RbNaCu2F8 (I-4) by r2SCAN shifted to the HSE06 gap => direct optical absorption onset E_onset at 1 μm⁻¹ 3.73 eV, calculated optical absorption onset relative to E_g 0.15 eV, direct optical absorption onset E_onset at 10 μm⁻¹ 3.78 eV, absorption coefficient at 589 nm from direct transitions 0.00 per μm, ideal solar cell efficiency for a 0.5 μm thick absorber with direct absorption only 0.4 %
pyroxene-type BiGaO3 by r2SCAN shifted to the HSE06 gap => direct optical absorption onset E_onset at 1 μm⁻¹ 3.68 eV, calculated optical absorption onset relative to E_g 0.58 eV, direct optical absorption onset E_onset at 10 μm⁻¹ 4.60 eV, absorption coefficient at 589 nm from direct transitions 0.00 per μm, ideal solar cell efficiency for a 0.5 μm thick absorber with direct absorption only 0.5 %
C9H8Cl3NO2 (P-1) by r2SCAN+rVV10 shifted to the HSE06 gap => direct optical absorption onset E_onset at 1 μm⁻¹ 4.01 eV, calculated optical absorption onset relative to E_g 0.03 eV, direct optical absorption onset E_onset at 10 μm⁻¹ 4.33 eV, absorption coefficient at 589 nm from direct transitions 0.00 per μm, ideal solar cell efficiency for a 0.5 μm thick absorber with direct absorption only 0.0 %
LiCrF4 (P2_1/c) by r2SCAN+U shifted to the HSE06 gap => direct optical absorption onset E_onset at 1 μm⁻¹ 5.43 eV, calculated optical absorption onset relative to E_g 0.26 eV, direct optical absorption onset E_onset at 10 μm⁻¹ 7.06 eV, absorption coefficient at 589 nm from direct transitions 0.00 per μm, ideal solar cell efficiency for a 0.5 μm thick absorber with direct absorption only 0.0 %
KYAs2O7 (C2) by r2SCAN shifted to the HSE06 gap => direct optical absorption onset E_onset at 1 μm⁻¹ 6.08 eV, calculated optical absorption onset relative to E_g 0.23 eV, direct optical absorption onset E_onset at 10 μm⁻¹ 6.82 eV, absorption coefficient at 589 nm from direct transitions 0.00 per μm, ideal solar cell efficiency for a 0.5 μm thick absorber with direct absorption only 0.0 %
KAg2Zn2Cl7 (R32) by r2SCAN+rVV10 shifted to the HSE06 gap => direct optical absorption onset E_onset at 1 μm⁻¹ 4.64 eV, calculated optical absorption onset relative to E_g 0.04 eV, direct optical absorption onset E_onset at 10 μm⁻¹ 5.79 eV, absorption coefficient at 589 nm from direct transitions 0.00 per μm, ideal solar cell efficiency for a 0.5 μm thick absorber with direct absorption only 0.0 %
C8H6N2O4 (C222_1) by r2SCAN+rVV10 shifted to the HSE06 gap => direct optical absorption onset E_onset at 1 μm⁻¹ 3.62 eV, calculated optical absorption onset relative to E_g 0.24 eV, direct optical absorption onset E_onset at 10 μm⁻¹ 3.63 eV, absorption coefficient at 589 nm from direct transitions 0.00 per μm, ideal solar cell efficiency for a 0.5 μm thick absorber with direct absorption only 0.8 %
Ba5Mn5O14 (Ama2) by r2SCAN+U shifted to the HSE06 gap => direct optical absorption onset E_onset at 1 μm⁻¹ 2.99 eV, calculated optical absorption onset relative to E_g 0.10 eV, direct optical absorption onset E_onset at 10 μm⁻¹ 3.36 eV, absorption coefficient at 589 nm from direct transitions 0.00 per μm, ideal solar cell efficiency for a 0.5 μm thick absorber with direct absorption only 4.4 %
C16H20S2 (C222_1) by r2SCAN+rVV10 shifted to the HSE06 gap => direct optical absorption onset E_onset at 1 μm⁻¹ 2.94 eV, calculated optical absorption onset relative to E_g 0.18 eV, direct optical absorption onset E_onset at 10 μm⁻¹ 4.64 eV, absorption coefficient at 589 nm from direct transitions 0.00 per μm, ideal solar cell efficiency for a 0.5 μm thick absorber with direct absorption only 3.9 %
KTh2(PO4)3 (C2/c) by r2SCAN shifted to the HSE06 gap => direct optical absorption onset E_onset at 1 μm⁻¹ 7.16 eV, calculated optical absorption onset relative to E_g 0.15 eV, direct optical absorption onset E_onset at 10 μm⁻¹ 7.45 eV, absorption coefficient at 589 nm from direct transitions 0.00 per μm, ideal solar cell efficiency for a 0.5 μm thick absorber with direct absorption only 0.0 %
C6H9NO7S (P-1) by r2SCAN+rVV10 shifted to the HSE06 gap => direct optical absorption onset E_onset at 1 μm⁻¹ 4.24 eV, calculated optical absorption onset relative to E_g 0.01 eV, direct optical absorption onset E_onset at 10 μm⁻¹ 4.28 eV, absorption coefficient at 589 nm from direct transitions 0.00 per μm, ideal solar cell efficiency for a 0.5 μm thick absorber with direct absorption only 0.0 %
XeNO3F (P2_1/c) by r2SCAN+rVV10 shifted to the HSE06 gap => direct optical absorption onset E_onset at 1 μm⁻¹ 4.49 eV, calculated optical absorption onset relative to E_g 0.06 eV, direct optical absorption onset E_onset at 10 μm⁻¹ 4.59 eV, absorption coefficient at 589 nm from direct transitions 0.00 per μm, ideal solar cell efficiency for a 0.5 μm thick absorber with direct absorption only 0.0 %
IrHBr4 (C2/c) by r2SCAN+rVV10 shifted to the HSE06 gap => direct optical absorption onset E_onset at 1 μm⁻¹ 3.19 eV, calculated optical absorption onset relative to E_g 0.17 eV, direct optical absorption onset E_onset at 10 μm⁻¹ 3.37 eV, absorption coefficient at 589 nm from direct transitions 0.00 per μm, ideal solar cell efficiency for a 0.5 μm thick absorber with direct absorption only 2.8 %
Rb2TlV2F7 (I4/mmm) by r2SCAN+U shifted to the HSE06 gap => direct optical absorption onset E_onset at 1 μm⁻¹ 3.57 eV, calculated optical absorption onset relative to E_g 0.70 eV, direct optical absorption onset E_onset at 10 μm⁻¹ 5.92 eV, absorption coefficient at 589 nm from direct transitions 0.00 per μm, ideal solar cell efficiency for a 0.5 μm thick absorber with direct absorption only 2.5 %
RbNaScF5 (C2/c) by r2SCAN shifted to the HSE06 gap => direct optical absorption onset E_onset at 1 μm⁻¹ 8.96 eV, calculated optical absorption onset relative to E_g 0.21 eV, direct optical absorption onset E_onset at 10 μm⁻¹ 9.13 eV, absorption coefficient at 589 nm from direct transitions 0.00 per μm, ideal solar cell efficiency for a 0.5 μm thick absorber with direct absorption only 0.0 %
Ba2HfO4 (I4/mmm) by r2SCAN shifted to the HSE06 gap => direct optical absorption onset E_onset at 1 μm⁻¹ 5.26 eV, calculated optical absorption onset relative to E_g 0.40 eV, direct optical absorption onset E_onset at 10 μm⁻¹ 6.00 eV, absorption coefficient at 589 nm from direct transitions 0.00 per μm, ideal solar cell efficiency for a 0.5 μm thick absorber with direct absorption only 0.0 %
Na2CuNbS4 (P-42m) by r2SCAN+rVV10 shifted to the HSE06 gap => direct optical absorption onset E_onset at 1 μm⁻¹ 3.22 eV, calculated optical absorption onset relative to E_g 0.21 eV, direct optical absorption onset E_onset at 10 μm⁻¹ 3.43 eV, absorption coefficient at 589 nm from direct transitions 0.00 per μm, ideal solar cell efficiency for a 0.5 μm thick absorber with direct absorption only 2.5 %
Ra3CdSi2O8 (P-3m1) by r2SCAN shifted to the HSE06 gap => direct optical absorption onset E_onset at 1 μm⁻¹ 5.87 eV, calculated optical absorption onset relative to E_g 0.90 eV, direct optical absorption onset E_onset at 10 μm⁻¹ 6.29 eV, absorption coefficient at 589 nm from direct transitions 0.00 per μm, ideal solar cell efficiency for a 0.5 μm thick absorber with direct absorption only 0.0 %
Cs6Ho21S34Cl (C2/m) by r2SCAN+rVV10 shifted to the HSE06 gap (remark: 4f levels left out) => direct optical absorption onset E_onset at 1 μm⁻¹ 3.21 eV, calculated optical absorption onset relative to E_g 0.45 eV, direct optical absorption onset E_onset at 10 μm⁻¹ 3.66 eV, absorption coefficient at 589 nm from direct transitions 0.00 per μm, ideal solar cell efficiency for a 0.5 μm thick absorber with direct absorption only 2.9 %
BaPb4Cl10 (R-3m) by r2SCAN shifted to the HSE06 gap + SOC => direct optical absorption onset E_onset at 1 μm⁻¹ 4.29 eV, calculated optical absorption onset relative to E_g 0.61 eV, direct optical absorption onset E_onset at 10 μm⁻¹ 4.47 eV, absorption coefficient at 589 nm from direct transitions 0.00 per μm, ideal solar cell efficiency for a 0.5 μm thick absorber with direct absorption only 0.0 %
K3NaPu2O6 (C2/m) by r2SCAN shifted to the HSE06 gap => direct optical absorption onset E_onset at 1 μm⁻¹ 2.98 eV, calculated optical absorption onset relative to E_g 0.29 eV, direct optical absorption onset E_onset at 10 μm⁻¹ 3.23 eV, absorption coefficient at 589 nm from direct transitions 0.00 per μm, ideal solar cell efficiency for a 0.5 μm thick absorber with direct absorption only 4.4 %
Ta9NbO25 (I-4) by r2SCAN shifted to the HSE06 gap => direct optical absorption onset E_onset at 1 μm⁻¹ 4.75 eV, calculated optical absorption onset relative to E_g 0.36 eV, direct optical absorption onset E_onset at 10 μm⁻¹ 5.06 eV, absorption coefficient at 589 nm from direct transitions 0.00 per μm, ideal solar cell efficiency for a 0.5 μm thick absorber with direct absorption only 0.0 %
Ca2AlRhO5 (Cmc21) by r2SCAN shifted to the HSE06 gap => direct optical absorption onset E_onset at 1 μm⁻¹ 3.54 eV, calculated optical absorption onset relative to E_g 0.08 eV, direct optical absorption onset E_onset at 10 μm⁻¹ 3.84 eV, absorption coefficient at 589 nm from direct transitions 0.00 per μm, ideal solar cell efficiency for a 0.5 μm thick absorber with direct absorption only 1.1 %
Cs3TlAu6S5 (P31m) by r2SCAN+rVV10 shifted to the HSE06 gap => direct optical absorption onset E_onset at 1 μm⁻¹ 3.31 eV, calculated optical absorption onset relative to E_g 0.32 eV, direct optical absorption onset E_onset at 10 μm⁻¹ 3.72 eV, absorption coefficient at 589 nm from direct transitions 0.00 per μm, ideal solar cell efficiency for a 0.5 μm thick absorber with direct absorption only 2.3 %